First-principles data

At the r2SCAN meta-GGA level, a Si dangling bond (backed by three O) with added H near the interface of SiO2 on Si0.75Ge0.25(001) strained to Si (3.6 Å deep in a-SiO2, measured from interface 2) (remark: one site in one model; a lower structure may be missing; the same calculation in HSE06 missed its lab check) shows an E_b (>0 bound) vs. interstitial H at 5.4 Å in a-SiO2, E_F = E_VBM(Si0.75Ge0.25) of 3.56 eV, an E_B for H relative to H_i 5.4 Å into a-SiO2 (E_F at Si0.75Ge0.25 midgap, E_B > 0 bound) of 3.83 eV and a H dissociation energy to an interstitial site 5.4 Å into a-SiO2, E_F at the Si0.75Ge0.25 CBM (positive if bound) of 3.54 eV.